Simulation summary

* the reaction Ti(CH3)Cl* → Ti(CH3)* + Cl* on Al-terminated γ-TiAl(110): rev-vdW-DF2 (remark: this method missed its lab check) transition-state energy relative to the adsorbed reactant 0.96 eV